DFT results

- Ca2S5SeSn4 (Cmmm, orthorhombic): HISS (remark: doubtful: the cell and its end members may not have kept one structure) energy of mixing ΔE_mix (reference states: CaSn2S3 and CaSn2Se3, both in space group I4/mmm) 14.71 meV atom⁻¹